DFT results

Formula & Symmetry & Functional & Result \\
\hline
C13H10Br2N2O & C2/c, no. 15 & r2SCAN + spin-orbit coupling & spin-orbit-induced spin splitting in the valence band 0.00 meV; spin-splitting parameter α of the valence band 0.00 eV Å; spin splitting of the conduction band 0.00 meV; spin-splitting coefficient α_CB 0.00 eV Å \\
C7H2Ag2O6 & C2/c, no. 15 & r2SCAN + spin-orbit coupling & spin-orbit-induced spin splitting in the valence band 0.00 meV; spin-splitting parameter α of the valence band 0.00 eV Å; spin splitting of the conduction band 0.00 meV; spin-splitting coefficient α_CB 0.00 eV Å \\
bismuth magnesium sulfide (Bi4MgS7) & Cm, no. 8 & r2SCAN + spin-orbit coupling & spin-orbit-induced spin splitting in the valence band 0.00 meV; spin-splitting parameter α of the valence band 0.10 eV Å; spin splitting of the conduction band 82 meV; spin-splitting coefficient α_CB 0.82 eV Å \\
AgZnGaS3 & Cm & r2SCAN + spin-orbit coupling & spin-orbit-induced spin splitting in the valence band 0.00 meV; spin-splitting parameter α of the valence band 0.14 eV Å; spin splitting of the conduction band 0.00 meV \\
strontium calcium titanium oxide (SrCa2Ti2O7) & P42/mnm, no. 136 & r2SCAN + spin-orbit coupling & spin-orbit-induced spin splitting in the valence band 0.00 meV; spin-splitting parameter α of the valence band 0.00 eV Å; spin splitting of the conduction band 0.00 meV; spin-splitting coefficient α_CB 0.00 eV Å \\
AlPS4 & P-42c & r2SCAN + spin-orbit coupling & spin-orbit-induced spin splitting in the valence band 0.00 meV; spin splitting of the conduction band 0.00 meV \\
strontium scandium gallium sulfide (Sr2ScGaS5) & Cmc21, no. 36 & r2SCAN + spin-orbit coupling & spin-orbit-induced spin splitting in the valence band 0.00 meV; spin splitting of the conduction band 0.00 meV \\
Ag2CdP2S6 & C2/c, no. 15 & r2SCAN + spin-orbit coupling & spin-orbit-induced spin splitting in the valence band 0.00 meV; spin-splitting parameter α of the valence band 0.00 eV Å; spin splitting of the conduction band 0.00 meV; spin-splitting coefficient α_CB 0.00 eV Å \\
thallium uranium oxide (Tl2UO4) & I4/mmm, no. 139 & r2SCAN + spin-orbit coupling & spin-orbit-induced spin splitting in the valence band 0.00 meV; spin-splitting parameter α of the valence band 0.00 eV Å; spin splitting of the conduction band 0.00 meV; spin-splitting coefficient α_CB 0.00 eV Å \\
calcium telluride (CaTe2) & Pa-3, no. 205 & r2SCAN + spin-orbit coupling & spin-orbit-induced spin splitting in the valence band 0.00 meV; spin-splitting parameter α of the valence band 0.00 eV Å; spin splitting of the conduction band 0.00 meV; spin-splitting coefficient α_CB 0.00 eV Å \\
lanthanum silver gallium selenide (La2AgGaSe5) & Cmc21, no. 36 & r2SCAN + spin-orbit coupling & spin-orbit-induced spin splitting in the valence band 18 meV; spin splitting of the conduction band 0.00 meV; spin-splitting coefficient α_CB 0.24 eV Å \\
BaPb2GeCl8 & P2/m, no. 10 & r2SCAN + spin-orbit coupling & spin-orbit-induced spin splitting in the valence band 0.00 meV; spin-splitting parameter α of the valence band 0.00 eV Å; spin splitting of the conduction band 0.00 meV; spin-splitting coefficient α_CB 0.00 eV Å \\